Computed values

orthorhombic Cs2Zn3GeP4 (C222, orthorhombic); r²SCAN+rVV10; Ge 4p orbital occupancy per atom 2.5; P 3p orbital occupancy per atom 4.4; phosphorus 3p band centre (filled states only, valence band top at zero) -2.45 eV
tetragonal ScRh2Pt (P4/mmm, tetragonal); r²SCAN; Sc 3d orbital occupancy per atom 1.8; centroid of the occupied Sc 3d PDOS (EF = 0) -2.71 eV; Rh 4d orbital occupancy per atom 8.3; centroid of the occupied Rh 4d PDOS (EF = 0) -2.46 eV; Pt 5d orbital occupancy per atom 8.9; centroid of the occupied Pt 5d PDOS (EF = 0) -3.66 eV
tetragonal HfNiBC (P4/nmm, tetragonal); r²SCAN; C 2p orbital occupancy per atom 3.4; centroid of the occupied C 2p PDOS (EF = 0) -4.50 eV
tetragonal Ca2PdSi2 (P4/mbm, tetragonal); r²SCAN; Pd 4d orbital occupancy per atom 9.4; centroid of the occupied Pd 4d PDOS (EF = 0) -3.53 eV; Si 3p orbital occupancy per atom 3.5; centroid of the occupied Si 3p PDOS (EF = 0) -2.54 eV